| Crystal | Space group | Case | Functional | Remark | Isotropic component of the aluminum-27 hyperfine interaction [MHz] | Axial part b of the aluminum-27 hyperfine interaction (A∥ = A_iso + 2b) [MHz] |
|---|---|---|---|---|---|---|
| α-Al2O3 | R-3c | Mg on Al's site next to a vacancy of O, charge 0, spin 1/2, about C1 symmetry, nucleus: Al with 5 O at 1.84 to 1.96 Å, with the most spin | PBEsol on HSE06 geometries | the isotropic part lacks core polarization | 206 | 15.8 |
| wurtzite AlN | P63mc | Al on N's site, charge +3, spin 1/2, about C1 symmetry, nucleus: Al with 2 N at 2.00 to 2.08 Å and 4 Al at 2.31 to 2.61 Å, part of the defect and with the most spin | DD-PBE0 on HSE06 geometries | this charge is never the stable one; the isotropic part lacks core polarization | 135 | 54.4 |
| m-HfO2 | - | Al_Hf–Vac_O pair, charge 0, spin 1/2, on the O site with 3 Hf at a mean 2.08 Å, about C1 symmetry, nucleus: Al with 5 O at 1.84 to 2.05 Å, part of the defect, 4.31 Å from the atom with the most spin | HSE06 | the isotropic part lacks core polarization | 36.0 | 2.59 |
| α-quartz SiO2 | No. 154 | Al_Si–Al_Si pair, charge -1, spin 1/2, about C1 symmetry, nucleus: Al with 4 O at 1.70 to 1.81 Å, part of the defect, 1.81 Å from the atom with the most spin | r²SCAN on HSE06 geometries | the isotropic part lacks core polarization | -27.4 | 1.05 |
| InGaZnO4 | No. 10 | Al_Ga–N_O pair, Ga and Zn ordered in rows, charge +2, spin 1/2, on the O site with 2 Ga and 2 Zn at a mean 1.99 Å, about Cs symmetry, nucleus: Al with 4 O at 1.76 to 2.04 Å and 1 N at 1.85 Å, part of the defect, 1.85 Å from the atom with the most spin | DD-PBE0 on HSE06 geometries | the isotropic part lacks core polarization | -15.0 | 0.90 |
| tetragonal SrTiO3 | No. 140 | Al_Ti, charge 0, spin 1/2, about C1 symmetry, nucleus: Al with 6 O at 1.88 to 1.95 Å, part of the defect, 1.92 Å from the atom with the most spin | PBEsol on HSE06 geometries | this charge is never the stable one; some of the distortion may be the host's own; the isotropic part lacks core polarization | -13.6 | 0.45 |
| diamond cubic Si | No. 227 | Al_Si–Zn_Si pair, charge 0, spin 1/2, about Cs symmetry, nucleus: Al with 3 Si at 2.40 to 2.41 Å and 1 Zn at 2.88 Å, part of the defect, 4.02 Å from the atom with the most spin | PBEsol on HSE06 geometries | the cell is far too small for this state; the isotropic part lacks core polarization | -1.92 | 2.33 |
| sinoite (Si2N2O) | - | Al_Si–Vac_N pair, charge +1, spin 1/2, about C1 symmetry, nucleus: Al with 1 O at 1.67 Å and 2 N at 1.78 Å, part of the defect, 3.67 Å from the atom with the most spin | DD-PBE0 on HSE06 geometries | this charge is never the stable one; not fully relaxed; the isotropic part lacks core polarization | -2.17 | 0.45 |